Calculated properties

We ran transition-state theory on HSE06-D3(BJ)//r2SCAN+rVV10 on the reaction O-H* + MoO2Br2 → O-MoOBr2(OH)* on β-Si3N4(0001) surface with OH and NH densities of 6.0 and 6.0 nm⁻², respectively (cell footprint 1.50 nm², gas pressure set to 10 Pa) (remark: r2SCAN+rVV10 missed its lab check on sticking probabilities; a lower path may exist; the product can fall back, so it assumes a further step that takes 1 s; the slab has a lower form; with estimated vibrations) and found that its log10 of the net rate per site in s⁻¹ at 150 °C, for this reaction in the absence of competing ones is -6.0, its log10 of the net rate per site in s⁻¹ at 250 °C, for this reaction in the absence of competing ones is -6.7, its log10 of the net rate per site in s⁻¹ at 350 °C, for this reaction in the absence of competing ones is -7.8 and its log10 of the net rate per site in s⁻¹ at 450 °C, for this reaction in the absence of competing ones is -8.6.

We ran RPBE//rev-vdW-DF2 on Mo(NH)(CO)* → MoN(CO)* + H* on the Mo/N-terminated β-Mo2N(001) surface (remark: this method puts whole depositions too far uphill) and found that its reaction energy for separately adsorbed reactants and products is -0.03 eV.